Simulation summary

1. Zr3PtPd2Al3 (space group P31m), Au substituting for Pd, 1 in 6: r²SCAN lattice constant a 6.815 Å, lattice constant c 3.986 Å, mean distance from the doped site to its 9 nearest neighbours 2.807 Å, change in volume per atom 0.489 %
2. Ti6Pt7Al16 (space group Fm-3m): r2SCAN+SOC (remark: doubtful: it includes the strain energy of another functional's geometry) energy of formation -0.88 eV per atom
3. BaPt2Ga2(100) slab (space group P4/nmm), 6.7 Å film: HISS (remark: doubtful: it includes the strain energy of another functional's geometry) surface energy 0.76 J/m²
4. BaHfAu2Ga2 (space group P-6m2): PBEsol elastic constant C33 113.2 GPa, elastic constant C44 26.21 GPa, Poisson's ratio (Hill average) 0.301, longitudinal speed of sound in a polycrystal 3.540 km/s, transverse speed of sound in a polycrystal 1.889 km/s, elastic Debye temperature 223.4 K
5. CuGeAsS(11-20) slab (space group R3m), 9.6 Å film: HSE06 ionization potential 5.44 eV
6. ZnTiF6 (space group R-3): M06-2X computed widest gap near the Fermi level 10.83 eV, computed gap between filled and empty levels 10.83 eV
7. RbCaH3 (space group Pm-3m), Ag substituting for Ca, 1 in 8: r²SCAN lattice constant a 4.459 Å, mean distance from the doped site to its 6 nearest neighbours 2.027 Å, change in volume per atom -3.682 %
8. Ba4Mg2RhCu (space group P-6m2), Au substituting for Cu, 1 in 4: HSE06 substitution energy -1.49 eV
9. SnSe3 (space group P21/m): PET-MAD-S 1.6 (machine-learned potential) energy of formation -0.16 eV per atom
10. CeFe4As12 (space group Im-3), neutral N interstitial, 34-atom cell: PBEsol net spin moment of the cell 0.966 μB, largest spin moment on one atom 0.173 μB
11. Pb2Sn2HgS5(010) slab (space group Cm), 6.2 Å film: HISS+SOC computed smallest direct gap 1.330 eV
12. Mg2Y3Al (space group P-3m1), Au substituting for Mg, 1 in 12: optPBE-vdW density of states within about 0.4 eV of the Fermi level 0.863 states/eV per atom
13. SnSi3 (space group C2/m), neutral Sn vacancy, 32-atom cell: PBEsol density of states within about 0.4 eV of the Fermi level 0.182 states/eV per atom
14. Fe10GaAl5 (space group C2), neutral Fe vacancy (11-fold site), 32-atom cell: r²SCAN (remark: doubtful: the cells may differ in a second way, such as a distortion that only some of them made, so their differences needn't come from the stated change) density of states within about 0.4 eV of the Fermi level 0.477 states/eV per atom, spin polarisation near the Fermi level -40.48 %, net spin moment of the cell 46.51 μB, largest spin moment on one atom 2.769 μB
15. Rb3BiF6 (space group R3), neutral Rb vacancy (site 3 of 3), 30-atom cell: PBEsol net spin moment of the cell 1 μB, largest spin moment on one atom 0.167 μB
16. RuPS(100) slab (space group P21/c), 10.7 Å film: GW (G0W0 from r2SCAN) computed smallest direct gap 1.087 eV